## OH-terminated a-MoO$_3$ (4.1 OH/nm²) as a model for molybdenum native oxide, reaction HfCpCl3 → Hf(C5H5)Cl2* + Cl* (HfCpCl3 = trichloro(cyclopentadienyl)hafnium), 1.46 nm² cell, gas at 10 Pa
transition-state theory on HSE06-D3(BJ)//r²SCAN+rVV10 results
remark: r2SCAN+rVV10 missed its lab check on sticking probabilities; from a constrained structure, not a true saddle; one patch of a glass that a learned potential made; with estimated vibrations
log10(k/s⁻¹) from the adsorbed state at 250 °C: 10.4

## a-Si$_3$N$_4$ surface bearing 4.3 NH$_2$ groups and 4.3 NH groups per nm², reaction N-[C2H6ClSi]* + Ru(EtCp)2 → N-Ru(EtCp)* + [C2H6ClSi]EtCp (Ru(EtCp)2 = bis(ethylcyclopentadienyl)ruthenium) at a full inhibitor layer of dichlorodimethylsilane (bound by SiMe2Cl2 + H* → SiC2H6Cl* + HCl; 2.6 per nm²), 1.16 nm² cell, gas at 10 Pa
transition-state theory on optB88-vdW//r²SCAN+rVV10 results
remark: not checked against measurements; from a constrained structure, not a true saddle; its edge-sharing tetrahedra may be unusually reactive; one patch of a glass that a learned potential made; the slab has a lower form; with estimated vibrations
log10(k/s⁻¹) from the adsorbed state at 250 °C: -46.4